TASK predicts that a Si dangling bond (backed by three Si) near the interface of SiO2 on Si(001) under 1.5% biaxial compression (0.9 Å on the silicon side of interface no. 2) (remark: one site in one model; one charge is only metastable; the same calculation in HSE06 failed its lab check) has a trap energy E_T − E_V for the +1/0 transition, referenced to the Si valence band of -0.54 eV.